Simulation summary

| Crystal | Case | Theory | Remark | Spin-only total magnetic moment of the supercell, charge state -1 [Bohr magnetons] | R_min(Si-Si) across the vacancy (charge -1) [Å] | Largest atomic Hirshfeld spin population, on Si, charge state -1 [Bohr magnetons] |
|---|---|---|---|---|---|---|
| an O vacancy near the interface of SiO2 on the polar faces of 4H-SiC (model 3) | 1.1 Å into the amorphous SiO2 from interface 1, the Si face, (0001), of 4H-SiC against SiO2, at a site bonded to 2 Si | HSE06 | one site in one model | 1 | 3.07 | 0.32 |